First-principles data

NaNdO₆Zr₂ (space group Fm3̄m, No. 225), at 10 GPa; GGA-PBE; density of states within about 0.2 eV of the Fermi level 0.827 states/eV per atom; spin polarisation near the Fermi level 91.43 %; largest spin moment on one atom 2.960 μB
Si5C3 (space group Pm), at 3 GPa; r²SCAN; density of states within about 0.2 eV of the Fermi level 0.227 states/eV per atom
CoPtNi2 (space group Cmmm); RPBE; density of states within about 0.2 eV of the Fermi level 1.328 states/eV per atom; mean Fermi velocity 2.560 10⁵ m/s; spin polarisation near the Fermi level -69.75 %; largest spin moment on one atom 1.897 μB
V3Ga (space group Cmmm); SCAN; density of states within about 0.2 eV of the Fermi level 1.073 states/eV per atom; mean Fermi velocity 2.966 10⁵ m/s